Computed values

| Compound | System | Functional | Normal translational energy of SiF at t = 105.31 fs [eV] | Normal translational energy of SiF at t = 128.18 fs [eV] |
|---|---|---|---|---|
| Cl-terminated Si(100)-(2×1) (initially one Cl per dimer atom) with 0.8 Cl atoms per nm² replaced by F | recoil ejection of SiF from the surface, one run with SiF recoiling as a unit at an initial 8.288 eV along the outward normal, bound to the surface by 3 Si–Si bonds, its Si starting 1.95 Å below the uppermost atom, 1.18 nm² supercell at 0 K | r2SCAN molecular dynamics | 1.13 | 0.94 |